DFT results

r²SCAN ΔSCF run on a-InGaZnO4, In atom (with a share of the trapped electrons; neighbours O at 2.20, 2.20, 2.21 and 2.29 Å; nearest metal Zn at 2.64 Å; 1.67 Å from the defect) at an O vacancy (charge 0; the missing O was bonded to 1 In, 1 Ga and 2 Zn; nearest metals In at 1.7 Å, Zn at 1.9 Å, Zn at 2.1 Å, Ga at 2.6 Å and In at 3.3 Å) (remark: not checked against measurements; a learned potential made the glass) finished: core-level In 3d binding-energy shift (relative to its element's mean in the defect-free film) = -0.67 eV